Compound & Space group & Method & Remark & Total magnetic moment per atom [μB per atom] \\
\hline
SrCuSi & P213 & r2SCAN & - & 0.00 \\
O$_{6}$PbTa$_{2}$ & P$\bar{3}$1m, trigonal & r2SCAN & - & 0.00 \\
Co$_{2}$Mn$_{2}$NiRhSn$_{2}$ & P$\bar{4}$m2, tetragonal & r2SCAN & - & 1.38 \\
BFe$_{4}$Sb$_{2}$ & I4/mcm, tetragonal & r2SCAN & the magnetic order is undecided & 1.39 \\
Sm6WO12 & R-3 & HSE06 & 4f moments left out & 0.00 \\
Ag$_{23}$As$_{7}$CCdS$_{32}$ & P1, triclinic & r2SCANh & - & 0.00 \\
CoNiO$_{4}$Si & Imma, orthorhombic & r2SCAN+U & - & 0.00 \\
ZnIn16Al14SiP32 & P1 & r2SCAN+rVV10 & - & 0.00 \\